At the DD-RSH-CAM level, an Au_{In} center in cubic InAl3P4 in P-43m, #215 (an ordered alloy) shows an Au–P nearest-neighbour bond length for charge +1 of 2.47 Å, an Au displacement from the ideal lattice site, charge state +1 of 0.01 Å, an Au–P nearest-neighbour bond length for charge 0 of 2.41 Å, an Au displacement from the ideal lattice site, charge state 0 of 0.14 Å, an Au–P nearest-neighbour bond length for charge -2 of 2.45 Å and an Au displacement from the ideal lattice site, charge state -2 of 0.01 Å.